DFT results

## C9H11AlO2Se [#2]
r2SCAN+rVV10 results
electron DOS effective mass: 4.0 m_e
300 K effective density of conduction-band states N_C: 2e+20 cm⁻³
gap to the next-higher conduction band: 0.16 eV
m_h: 4.1 m_e
density of states effective mass of holes: 3.9 m_e
effective density of states for holes at T = 300 K: 1.9e+20 cm⁻³

## YSbO4 [#88]
DFT-r2SCAN results
electron DOS effective mass: 0.44 m_e
300 K effective density of conduction-band states N_C: 7.3e+18 cm⁻³
gap to the next-higher conduction band: 2.16 eV
m_h: 5.4 m_e
density of states effective mass of holes: 17 m_e
effective density of states for holes at T = 300 K: 1.8e+21 cm⁻³

## HTB-FeF3
r2SCAN+U results
electron DOS effective mass: 33 m_e
300 K effective density of conduction-band states N_C: 4.7e+21 cm⁻³
E(next same-spin CB) − E(lowest CB): 0.00 eV
m_h: 6.9 m_e
density of states effective mass of holes: 9.2 m_e
effective density of states for holes at T = 300 K: 7e+20 cm⁻³

## Sc2Se3 [#15]
DFT-r2SCAN results
electron DOS effective mass: 0.59 m_e
300 K effective density of conduction-band states N_C: 1.1e+19 cm⁻³
gap to the next-higher conduction band: 0.91 eV
m_h: 0.42 m_e
density of states effective mass of holes: 0.45 m_e
effective density of states for holes at T = 300 K: 7.7e+18 cm⁻³

## Ba3ZnMo2O9 [#5]
r2SCAN+U results
electron DOS effective mass: 4.6 m_e
300 K effective density of conduction-band states N_C: 2.5e+20 cm⁻³
E(next same-spin CB) − E(lowest CB): 0.44 eV
m_h: 4.3 m_e
density of states effective mass of holes: 3.3 m_e
effective density of states for holes at T = 300 K: 1.5e+20 cm⁻³

## Na4BaPd3F12 [#204]
DFT-r2SCAN results
electron DOS effective mass: 50 m_e
300 K effective density of conduction-band states N_C: 8.8e+21 cm⁻³
gap to the next-higher conduction band: 0.00 eV
m_h: 14 m_e
density of states effective mass of holes: 12 m_e
effective density of states for holes at T = 300 K: 1e+21 cm⁻³

## Y7FeCl12 [R-3]
r2SCAN+rVV10 results
electron DOS effective mass: 8.1 m_e
300 K effective density of conduction-band states N_C: 5.8e+20 cm⁻³
E(next same-spin CB) − E(lowest CB): 0.01 eV
m_h: 2.1 m_e
density of states effective mass of holes: 2.1 m_e
effective density of states for holes at T = 300 K: 7.7e+19 cm⁻³

## FeP2O7 [#2]
r2SCAN+U results
electron DOS effective mass: 19 m_e
300 K effective density of conduction-band states N_C: 2e+21 cm⁻³
E(next same-spin CB) − E(lowest CB): 0.04 eV
m_h: 6.1 m_e
density of states effective mass of holes: 7.4 m_e
effective density of states for holes at T = 300 K: 5.1e+20 cm⁻³